{"formula": "zinc blende ZnS", "sg": "F-43m, #216", "case": "+1.6% biaxial strain in (110), no Poisson relaxation", "xc": "PBEsol", "calculated bandgap energy [eV]": 1.9, "measured": "unstrained ZnS (sphalerite, F-43m): band gap = 3.7 eV (0 K)"}
{"formula": "ordered Hf0.5Zr0.5O2", "sg": "Cmmm, #65", "case": "(100)-plane biaxial strain: +1.5%", "xc": "GLLB-SC", "calculated bandgap energy [eV]": 6.6}
{"formula": "CuHg2BS4", "sg": "I-4, #82", "xc": "LDA", "calculated bandgap energy [eV]": 0.3}
{"formula": "ordered Ga2Si0.5Ge1.5O7", "sg": "R-3m, #166", "xc": "SCAN+rVV10", "calculated bandgap energy [eV]": 1.6}
{"formula": "Cd2ScZn", "sg": "F-43m, #216", "xc": "HSE06", "calculated bandgap energy [eV]": 0.0}
{"formula": "Y2ZnNi3", "sg": "R-3m, #166", "xc": "HSE06", "calculated bandgap energy [eV]": 0.0}
{"formula": "ZrSn2Te6", "sg": "P-31m", "xc": "HSE06", "calculated bandgap energy [eV]": 0.0}
{"formula": "InAl2P3", "sg": "I-4m2, #119", "case": "constrained to the InAl2As3 lattice", "xc": "HSE06", "calculated bandgap energy [eV]": 2.2}
{"formula": "KNaTl2Cl4", "sg": "P2/m", "case": "on the lattice of KNaTl2Br4", "xc": "HSE06", "calculated bandgap energy [eV]": 4.5}
{"formula": "ordered Al0.75Ga0.25Se0.5S0.5", "sg": "Pm, #6", "xc": "RS-DDH", "calculated bandgap energy [eV]": 2.4}
{"formula": "Lu2GaTe", "sg": "R-3m, #166", "xc": "LDA", "calculated bandgap energy [eV]": 0.0}
{"formula": "Hf2Si", "sg": "I4/mcm, #140", "case": "+2% strain along [110], no Poisson relaxation", "xc": "AM05", "calculated bandgap energy [eV]": 0.0}